BaNi12B6 (space group R-3m) (r2SCAN structure) was studied in hybrid DFT (HSE06), where its ⟨v_F⟩ equals 3.79 ×10⁵ m/s.
The reaction Ru(PhEt)(Et-chd) → Ru(PhEt)* + Et-chd* (Ru(PhEt)(Et-chd) = (1-ethyl-1,4-cyclohexadiene)(ethylbenzene)ruthenium) at a full inhibitor layer of pyridine (bound by pyridine → C5H4N* + ½ H2; 4.5 per nm²), less one molecule per cell, on clean TiN(100) (1.78 nm² cell) was studied in rev-vdW-DF2//r2SCAN+rVV10 (remark: not checked against measurements; from a constrained structure, not a true saddle; its electronic state is in doubt), where its activation barrier from the adsorbed state equals 4.66 eV.
Within CCSD(T)//ωB97X-D3(BJ), gas-phase dissociative attachment (e + CF3OCH3 → CH3 + CF3O⁻) (parent molecule: methyl trifluoromethyl ether) (remark: not checked against measurements) is found to have a thermochemical reaction threshold ΔE(0 K) of -0.36 eV.
Within ωB97X-D3(BJ), gaseous MoF4(OH)⁺ (singlet, cation of: tetrafluoro(hydroxo)molybdenum) (remark: a structure keeps a stray imaginary mode) is found to have a center–ligand internuclear distance R(Mo–F) of 1.785 Å, a distance between the molybdenum and oxygen atoms of 1.728 Å, a smallest angle between two Mo–F bonds at the same Mo atom of 85 °, a widest angle at molybdenum between two Mo–F bonds of 148 °, a smallest ∠(F–Mo–O) of 106 ° and a largest ∠F–Mo–O of 107 °.
Within RPBE on rescaled r2SCAN geometries, C trapped at a vacancy of Al in OsAl (space group Pm-3m) (C next to 4 Os and 1 Al, including the vacancy's formation, C taken from CH4 with release of H2, removed Al referred to the pure element) (remark: not checked against measurements) is found to have a solution energy E_sol excluding zero-point energy of 5.15 eV and a solution energy E_sol with r²SCAN ZPE of 4.61 eV.
Within transition-state theory on ωB97M-V//r2SCAN+rVV10, the etch step (*O)2SiF2 + HF(g) → (*O)SiF3 + *OH (HF breaking the Si-O back bond, with a neighbouring group of the surface as the proton's relay; once the site has reacted with 1 HF) on OH-terminated α-cristobalite SiO2(101) (4.9 single silanols/nm²) (1.63 nm² cell) (remark: r2SCAN+rVV10 missed its lab check on barriers) is found to have a log10 of the reaction rate per free site (s⁻¹) from the gas at 1 Torr and 25 °C of -18.3, a log10 of the reaction rate per free site (s⁻¹) from the gas at 1 Torr and 250 °C of -10.1, a log10 of the reaction rate per free site (s⁻¹) from the gas at 1 Torr and 600 °C of -5.7, a log10 of the rate constant (s⁻¹) from the adsorbed state at 25 °C of -15.8, a log10 of the rate constant (s⁻¹) from the adsorbed state at 250 °C of -4.2 and a log10 of the rate constant (s⁻¹) from the adsorbed state at 600 °C of 2.0.
Within DFT (r2SCAN), Al_i in Si2CN4 (silicon carbodiimide nitride) (space group Aea2) is found to have a Bader charge on Al for defect charge state q = +3 of 2.53 e, a Bader charge on Al for defect charge state q = +1 of 2.38 e, a Bader charge on Al for defect charge state q = 0 of 2.40 e, a Bader charge on Al for defect charge state q = -1 of 2.43 e, a Bader charge on Al for defect charge state q = -3 of 2.34 e and a Bader charge on Al for defect charge state q = -4 of 2.36 e.
In on Ge's site in zinc-blende GeSi (space group F-43m) (ordered model, charge -1, no free-carrier scattering, 1e20 defects/cm³) was studied in HSE06 (partly with r2SCAN force constants) + T-matrix and Boltzmann transport (remark: the same calculation in r2SCAN missed its lab check on dopants that give free carriers; the real, disordered material conducts heat much less well), where its mean phonon-defect scattering rate τ⁻¹ at a frequency of 0.5 THz equals 0.0073 ns⁻¹, its mean phonon-defect scattering rate τ⁻¹ at a frequency of 1 THz equals 0.14 ns⁻¹, its mean phonon-defect scattering rate τ⁻¹ at a frequency of 1.5 THz equals 1.3 ns⁻¹, its mean phonon-defect scattering rate τ⁻¹ at a frequency of 2 THz equals 19 ns⁻¹, its mean phonon-defect scattering rate τ⁻¹ at a frequency of 3 THz equals 73 ns⁻¹ and its mean phonon-defect scattering rate τ⁻¹ at a frequency of 4 THz equals 49 ns⁻¹.
gaseous TiCl3(NEtMe) (name: trichloro(ethylmethylamido)titanium) was studied in ωB97M-V//ωB97X-D3(BJ), where its Ti(3d) character of the attached electron's orbital at the anion's equilibrium geometry equals 80 %, its Cl(3p) character of the attached electron's orbital at the anion's equilibrium geometry equals 12 %, its added-electron orbital character not attributable to occupied free-atom shells (geometry-optimized anion) equals 8 % and its RMS orbital radius of the additional electron in the relaxed negative ion equals 1.3 Å.
Within ωB97X-D3(BJ), gaseous TaF4(NCO)⁺ (doublet, cation of: tetrafluoro(isocyanato)tantalum) is found to have a highest Hirshfeld atomic spin density on any F atom of 0.01 and a Hirshfeld spin population on the isocyanato ligand of 0.96.
Within DFT (r2SCAN), an O atom (bonded to 1 In, 1 Ga and 2 Zn; 3.68 Å from the defect) at interstitial H (charge +1; as a hydroxyl; nearest metals Zn at 2.5 Å, Zn at 2.5 Å, In at 2.6 Å, In at 2.8 Å and In at 3.1 Å) in amorphous InGaZnO4 (remark: such values missed their lab check; a learned potential made the glass; includes a lasting rearrangement of the glass) is found to have an oxygen-17 quadrupolar coupling C_Q of 3.29 MHz and an asymmetry parameter of the nuclear quadrupole interaction of 0.66.
Within LAK on r2SCAN geometries, an In atom (neighbours O at 2.09, 2.10, 2.12, 2.18 and 2.21 Å; nearest metal Zn at 3.20 Å; 3.52 Å from the defect) at an O vacancy (charge +2; the missing O was bonded to 1 In, 1 Ga and 2 Zn; nearest metals Zn at 2.4 Å, Zn at 2.4 Å, Ga at 2.6 Å, Zn at 3.3 Å and Ga at 3.4 Å) in amorphous indium gallium zinc oxide with an atomic ratio of In:Ga:Zn = 1:1:2 (remark: such values missed their lab check, which had only other elements; a learned potential made the glass; includes a lasting rearrangement of the glass) is found to have a ¹¹⁵In quadrupolar coupling constant C_Q of 174 MHz and an asymmetry parameter of the nuclear quadrupole interaction of 0.45.
Within r2SCAN+rVV10, Li dopant on the Zn sublattice at the (10-10)-plane 180° domain wall in wurtzite ZnO (the zigzag inversion boundary IDB*, charge -1, one defect per 101 Å² of wall) (remark: not checked against measurements; uncorrected for its images' field, which can attract the wall) is found to have a defect–domain-wall binding energy (positive = attractive) of 0.066 eV and an absolute domain-to-domain energy difference of the defect of 0.000 eV.
The reaction Mg* + 2 F* + SiI4(g) → Mg vacancy + MgFI(g) + SiFI3(g) at a top Mg atom (originally bonded to 5 F) on MgF2(110) (1.58 nm² cell) was studied in ωB97M-V//r2SCAN+rVV10 (remark: r2SCAN+rVV10 missed its lab check on which materials etch), where its net reaction energy per atom removed equals 5.09 eV.
Within optB88-vdW//r2SCAN+rVV10, the reaction HfCpCl3 → C5H4Cl3Hf* + H* (by C-H scission; HfCpCl3 = trichloro(cyclopentadienyl)hafnium) on bare W(110) slab (1.13 nm² cell) (remark: not checked against measurements) is found to have a ΔE_r for forming the adsorbed products from the non-interacting reactants of -3.29 eV.
ZrCu (space group P21/m) (r2SCAN structure, axes a < b < c) was studied in HSE06 + Boltzmann transport with a constant relaxation time (remark: the same calculation in r2SCAN missed its lab check on Hall coefficients for a constant mean free path; the lattice has imaginary phonons at 295 K in one or more functionals; the mean Hall coefficient's sign depends on the scattering that is assumed), where its directionally averaged low-field Hall coefficient R_0 at T = 295 K equals 0.008 ×10⁻¹⁰ m³/C.